DFT results

crystal  case  functional  remark  result
CH2NH* fragmentation step giving CH2* + NH* on a NiAl(110) slab with an Al/Ni mixed termination  -  optB88-vdW//rev-vdW-DF2  not checked against measurements  ΔE_rxn (species adsorbed separately) -0.05 eV
the reaction MoCp2Cl2* + H* → MoCp2Cl* + HCl* on Mo(110)  -  optB88-vdW//rev-vdW-DF2  this method puts whole depositions too far uphill  ΔE_rxn (species adsorbed separately) -0.63 eV
clean Ir(111)  reaction MoO2Cl2 → MoO2Cl* + Cl*, supercell area of 1.02 nm²  RPBE//r²SCAN+rVV10  not checked against measurements  reaction energy from the separated reactants to the adsorbed products -0.35 eV
Ru(0001) with a terrace Cl density of 1.0 per nm²  etch step *RuO3 + *Cl → RuO3Cl(g) (the Ru is an adatom, and takes Cl from the terrace), cell area 1.01 nm²  RPBE//r²SCAN+rVV10  not checked against measurements; the open-shell product is less sure  reaction energy with the separated products as the final state 4.31 eV